crystal, space group, system, functional, remark, result, lab value
a free-standing (010) film of 6 cation layers cut from polar orthorhombic (Pca21) ZrO2, -, "polar axis c, with 2 HF taken up on each face per 27 Å² cell", PBEsol on r2SCAN+rVV10 geometries, not checked against measurements, "surface energy (mean of both faces, relative to the crystal and free HF at 0 K) -0.85 J/m²; energy relative to the bulk monoclinic (P21/c) phase and free HF at 0 K -183.9 meV per cation", -
"freestanding Hf0.5Zr0.5O2 membrane with (001) faces and 5 cation layers, derived from the antipolar orthorhombic Pbca polymorph", -, "indexed on a 10.0 × 5.2 × 5.1 Å cell, Hf and Zr in alternate planes, bare", one-shot HSE06 on r2SCAN+rVV10 orbitals and geometries, not checked against measurements; it may have no barrier to the lower form; only metastable, surface energy (mean of both faces) 1.75 J/m²; energy relative to the bulk monoclinic (P21/c) phase 628.9 meV per cation, -
"free-standing (100) film of body-centred-tetragonal GaN, space group P42/mnm, 6 cation layers thick", -, "indexed on a 5.5 × 5.5 × 3.2 Å cell, 2×1 cell, with 4 H2O taken up on each face per 35 Å² cell", r2SCAN+rVV10, this method missed its lab check, "surface energy (mean of both faces, relative to the crystal and free H2O at 0 K) -1.50 J/m²; energy change from the bare film (per H2O taken up, negative if favorable) -1.626 eV", -
a free-standing (001) film of 5 cation layers cut from antipolar orthorhombic (Pbca) HfO2, -, "indexed on a 10.0 × 5.2 × 5.0 Å cell, bare", one-shot HSE06 on r2SCAN+rVV10 orbitals and geometries, not checked against measurements; it may have no barrier to the lower form; only metastable, surface energy (mean of both faces) 1.76 J/m²; energy relative to the bulk monoclinic (P21/c) phase 628.4 meV per cation, -
Co (10-12) surface, P6_3/mmc, "unreconstructed, terrace ending in a close pair of planes, vicinal to (10-11), lowest-energy edge termination in PBEsol, whose least coordinated atom is Co with 7 neighbours", LDA on rescaled PBEsol geometries, not checked against measurements, surface energy 3.26 J/m², "Co (phase not stated): mean surface energy 2.282 J/m² (high temperature, printed temperature unit doubtful)"
"a free-standing (10-10) film of 7 cation layers cut from α (corundum, R-3c) Ga2O3", -, "indexed on a 5.0 × 5.0 × 13.4 Å cell, bare", r2SCAN on r2SCAN+rVV10 geometries, not checked against measurements; it may have no barrier to the lower form; only metastable, surface energy (mean of both faces) 1.75 J/m²; energy relative to the bulk β (C2/m) phase 550.5 meV per cation; magnitude of the difference between its faces' vacuum levels 0.00 eV, -
a free-standing (0001) film of 4 cation layers cut from hexagonal (P-3m1) La2O3, -, "indexed on a 3.9 × 3.9 × 6.1 Å cell, 2×2 cell, with 1 × (3 O replaced by 2 N) on each face per 53 Å² cell", r2SCAN on r2SCAN+rVV10 geometries, not checked against measurements, "surface energy (mean of both faces, relative to the crystal and free NH3 and H2O at 0 K) 3.00 J/m²; energy relative to the bulk hexagonal (P-3m1) phase and free NH3 and H2O at 0 K 1249.3 meV per cation; energy change from the bare film (per 3 O replaced by 2 N, taking up NH3 and giving off H2O, negative if favorable) 7.355 eV; magnitude of the difference between its faces' vacuum levels 0.00 eV", -